Computed values

| compound | symmetry | method | remark | hole effective mass (harmonic mean over directions) [m_0] |
|---|---|---|---|---|
| MgCuF3 | P2/m | mBJ | doubtful | 4.180 |